First-principles data

GeNi<sub>2</sub>O<sub>4</sub> (Fd-3m), magnetic ordering: ferromagnetic by mBJ → max. atomic spin moment m<sub>s</sub> 1.772 Bohr magnetons [observed: GeNi2O4 (spinel, Fd-3m): ordered moment = 2.2 μB (for Ni, neutron diffraction)]